Simulation summary

MoSiGe (P3212), -0.75% biaxial strain in the (0001) plane / r2SCAN meta-GGA / strain energy per atom: 1.892 meV per atom / half-trace of the in-plane stress tensor (compression negative): -2.908 GPa
Ga2GeTe (I-42d), +3% biaxial strain in the (001) plane, other dimensions held / DFT (PBEsol) / strain energy per atom: 15.84 meV per atom / half-trace of the in-plane stress tensor (compression negative): 2.987 GPa
ordered In0.5Al0.25Ga0.25S (Cm), +1% (010) biaxial strain, out-of-plane dimension fixed / r2SCAN meta-GGA / strain energy per atom: 1.196 meV per atom / half-trace of the in-plane stress tensor (compression negative): 0.780 GPa
Mg3TaN3 (Cmcm), +2% equibiaxial strain in (100) / DFT (PBEsol) / strain energy per atom: 3.744 meV per atom / half-trace of the in-plane stress tensor (compression negative): 2.229 GPa
ZnHfN2 (P3m1), +1.5% uniaxial strain along [0001] / r2SCAN meta-GGA / strain energy per atom: 2.968 meV per atom / uniaxial stress (tension positive): 5.314 GPa
Bi12SnO20 (I23), uniaxially strained by -3.6% along [111] / MACE-MPA-0 (machine-learned potential) / strain energy per atom: 4.122 meV per atom / uniaxial stress (tension positive): -2.142 GPa
TaPt (Cmcm), +3% (010) biaxial strain, out-of-plane dimension fixed / PET-OMAD-S (machine-learned potential) / strain energy per atom: 44.73 meV per atom / half-trace of the in-plane stress tensor (compression negative): 13.82 GPa
In3GaAlN5 (R3m), +3% biaxial strain in the (10-10) plane / PET-OMat-S (machine-learned potential) / strain energy per atom: 20.39 meV per atom / half-trace of the in-plane stress tensor (compression negative): 7.522 GPa
Mg5ZnO6 (P4/mmm), +3% equibiaxial strain in (001) / DFT (PBEsol) / strain energy per atom: 14.46 meV per atom / half-trace of the in-plane stress tensor (compression negative): 7.886 GPa
ordered Sb2Se2Te0.5S0.5 (P2/m), -1% equibiaxial strain in (001) / DFT-LDA / strain energy per atom: 1.502 meV per atom / half-trace of the in-plane stress tensor (compression negative): -0.906 GPa
zirconium triselenide (ZrSe3) (P21/m), -1.5% equibiaxial strain in (001) / SCAN+rVV10 / strain energy per atom: 4.510 meV per atom / half-trace of the in-plane stress tensor (compression negative): -1.944 GPa
Ca4PCl5 (C2/m), uniaxially strained by -2% along [100] / r2SCAN meta-GGA / strain energy per atom: 2.478 meV per atom / uniaxial stress (tension positive): -1.473 GPa
YAgSe2 (C2/m), +1% biaxial strain in the (010) plane / r2SCAN meta-GGA / strain energy per atom: 1.253 meV per atom / half-trace of the in-plane stress tensor (compression negative): 0.762 GPa
CaGeO3 perovskite (Pnma), +0.5% uniaxial strain along [001] / rigid-ion Morse (force field) / strain energy per atom: 0.255 meV per atom / uniaxial stress (tension positive): 1.556 GPa
ordered Cd0.5Zn0.5Se (P-4m2), +2% (001) biaxial strain, out-of-plane dimension fixed / SevenNet-l3i5 (machine-learned potential) / strain energy per atom: 6.730 meV per atom / half-trace of the in-plane stress tensor (compression negative): 1.948 GPa
Ca2LaTaO6 (C2/m), strained +1.12% in shear between [100] and [010] / MACE-MPA-0 (machine-learned potential) / strain energy per atom: 0.112 meV per atom / τ: 0.220 GPa